RPBE predicts that phosphorus diffusion along the Σ9 (114)[1-10] symmetric tilt grain boundary in bcc Mo (remark: the same calculation in r2SCAN missed its lab check) has a migration barrier of the P interstitial or interstitialcy (along [1-10]) of 1.28 eV and a migration barrier of the P interstitial or interstitialcy (along [22-1]) of 3.00 eV.